DFT results

At the r2SCAN+rVV10 level, a slab model of the orthorhombic Pbcn Hf₀.₅Zr₀.₅O₂ (100) surface (free-standing, 6 cation layers) (clean film at a biaxial strain of -1.5%, Hf planes alternating with Zr planes, indexed to a 4.9 × 5.7 × 5.2 Å bulk cell) (remark: not checked against measurements) shows a bulk energy change from the unstrained monoclinic (P21/c) phase to the parent crystal at the slab's strain of 138.9 meV per cation.